First-principles data

Calculations on In$_6$NPSb$_4$ in No. 25 with SOGGA yield a volume of 28.6 Å³/atom. With rev-vdW-DF2, we obtain for intermetallic LaSc$_2$Ga$_3$ in No. 123 (+1.6% biaxial strain in the (001) plane, other dimensions held) a density of states within about 0.2 eV of the Fermi level of 0.536 states/eV per atom, an energy relative to the unstrained cell of 4.537 meV/atom and a mean in-plane stress, positive in tension of 2.299 GPa. Calculations on Sr$_2$PtO$_4$ (strontium platinum oxide) in No. 65 (on the lattice of Ca2PtO4) with DD-r²SCANH yield a calculated band gap of 3.36 eV. With HISS, we obtain for RbBrCl$_2$ in No. 166 a lowest optical phonon at the zone centre (negative if imaginary) of 47.29 cm⁻¹.